DFT results

AgCl4KZn (P21/m) / r2SCAN+rVV10 / principal component of the electric field gradient at the zinc site 1.91 ×10²¹ V/m² / ηQ(Zn) 0.53 / absolute value of eQV_zz/h at the zinc nucleus 5.62 MHz / highest-frequency Zn NQR line 1.61 MHz
Br8Ca3K2 (C2/m) / r2SCAN+rVV10 / principal component of the electric field gradient at the potassium site -0.91 ×10²¹ V/m² / ηQ(K) 0.05 / absolute value of eQV_zz/h at the potassium nucleus 1.33 MHz / highest-frequency K NQR line 0.667 MHz
AcGaOS2 (Pbcm) / DFT (r2SCAN) / principal component of the electric field gradient at the gallium site -4.77 ×10²¹ V/m² / ηQ(Ga) 0.85 / absolute value of eQV_zz/h at the gallium nucleus 19.7 MHz / highest-frequency Ga NQR line 11.0 MHz / principal component of the electric field gradient at the actinium site -17.5 ×10²¹ V/m² / ηQ(Ac) 0.52
GaPt6Y (P4/mmm) / DFT (r2SCAN) / principal component of the electric field gradient at the yttrium site 0.56 ×10²¹ V/m² / ηQ(Y) 0.00 / principal component of the electric field gradient at the gallium site -1.23 ×10²¹ V/m² / ηQ(Ga) 0.00 / absolute value of eQV_zz/h at the gallium nucleus 5.07 MHz / highest-frequency Ga NQR line 2.54 MHz
F4O2Rb2W (C2/m) / DFT (r2SCAN) / principal component of the electric field gradient at the oxygen site -5.76 ×10²¹ V/m² / ηQ(O) 0.01 / absolute value of eQV_zz/h at the oxygen nucleus 3.57 MHz / highest-frequency O NQR line 1.07 MHz / principal component of the electric field gradient at the fluorine site -7.92 ×10²¹ V/m² / ηQ(F) 0.95
Cu4Nb5Si4 (I4/m) / DFT (r2SCAN) / principal component of the electric field gradient at the copper site -1.23 ×10²¹ V/m² / ηQ(Cu) 0.02 / absolute value of eQV_zz/h at the copper nucleus 6.53 MHz / highest-frequency Cu NQR line 3.27 MHz / principal component of the electric field gradient at the silicon site 0.63 ×10²¹ V/m² / ηQ(Si) 0.81
Ti4TaRh3 (P4/mmm) / DFT (r2SCAN) / principal component of the electric field gradient at the tantalum site 28.2 ×10²¹ V/m² / ηQ(Ta) 0.00 / absolute value of eQV_zz/h at the tantalum nucleus 2160 MHz / highest-frequency Ta NQR line 463 MHz
C8H5KO4 (Pca21) / r2SCAN+rVV10 / principal component of the electric field gradient at the potassium site 1.48 ×10²¹ V/m² / ηQ(K) 0.32 / absolute value of eQV_zz/h at the potassium nucleus 2.15 MHz / highest-frequency K NQR line 1.10 MHz
BaBi2SSc2 (P4/mmm) / r2SCAN+rVV10 / principal component of the electric field gradient at the barium site -0.84 ×10²¹ V/m² / ηQ(Ba) 0.00 / absolute value of eQV_zz/h at the barium nucleus 4.80 MHz / highest-frequency Ba NQR line 2.40 MHz / principal component of the electric field gradient at the scandium site 5.19 ×10²¹ V/m² / ηQ(Sc) 0.94
Ir3Mg2Sn (R-3m) / DFT (r2SCAN) / principal component of the electric field gradient at the magnesium site -0.48 ×10²¹ V/m² / ηQ(Mg) 0.00 / absolute value of eQV_zz/h at the magnesium nucleus 2.29 MHz / highest-frequency Mg NQR line 0.688 MHz / principal component of the electric field gradient at the tin site -21.8 ×10²¹ V/m² / ηQ(Sn) 0.00
Sr2SmCu2NbO8 (I4/mcm) / r2SCAN+U / principal component of the electric field gradient at the strontium site 1.39 ×10²¹ V/m² / ηQ(Sr) 0.30 / absolute value of eQV_zz/h at the strontium nucleus 10.2 MHz / highest-frequency Sr NQR line 1.69 MHz / principal component of the electric field gradient at the copper site -12.1 ×10²¹ V/m² / ηQ(Cu) 0.00
Ca2CuAu2 (Immm) / DFT (r2SCAN) / principal component of the electric field gradient at the calcium site -1.45 ×10²¹ V/m² / ηQ(Ca) 0.36 / absolute value of eQV_zz/h at the calcium nucleus 1.43 MHz / highest-frequency Ca NQR line 0.303 MHz / principal component of the electric field gradient at the copper site 5.34 ×10²¹ V/m² / ηQ(Cu) 0.01